Calculated properties

Task: estimate the r²SCAN result for v_{P}–N_{P} in cubic gallium phosphide (charge -1, C1 symmetry, local vibrational mode: the highest of 3).
Answer: harmonic wavenumber 501 cm-1, harmonic wavenumber (64-site cell, one k-point) 506 cm-1 and harmonic wavenumber (¹⁵N in place of ¹⁴N at the defect's N) 485 cm-1

Task: estimate the HSE06 result for an O vacancy near the interface of SiO2 on polar 4H-SiC surfaces (1.2 Å into the amorphous SiO2 from interface 2, the C face, (000-1), of 4H-SiC against SiO2, total charge 0, reaction: Si-Si + H2O → Si-OH + H-Si) (remark: one path at one site in one model; the top is that of the reactants' approach, before the bond breaks; the bond breaks after this top; not checked against measurements).
Answer: forward barrier 0.09 eV and reverse barrier 2.30 eV

Task: estimate the harmonic transition-state theory on r²SCAN+rVV10//rev-vdW-DF2 result for the reaction CH3OH* + Cl* → CH3O* + HCl* on Mo(110) precovered with 5.3 Cl per nm² (slab area 1.12 × 10⁻¹⁴ cm² per cell) (remark: the same calculation in rev-vdW-DF2 missed its lab check on clean surfaces' barriers; an adsorbed state may be short-lived; the layer rearranges into a higher form than its reference, and a lower one may exist).
Answer: log10 of the backward rate constant in s⁻¹ (300 °C, per site at unit coverages) 11.1

Q: What does DD-PBE0 on HSE06 geometries give for C_{N}–C_{N} in orthorhombic disilicon dinitride oxide in Cmc2_1 (charge -1, spin 1/2, about C1 symmetry, nucleus: C with 3 Si at 1.75 to 1.76 Å, part of the defect, 2.82 Å from the atom with the most spin)?
A: The isotropic ¹³C hyperfine coupling a is 53.1 MHz, the axial ¹³C hyperfine coupling b (A∥ = a + 2b) is 15.2 MHz and the net spin on the atom (in its Voronoi cell) is 0.166 electrons.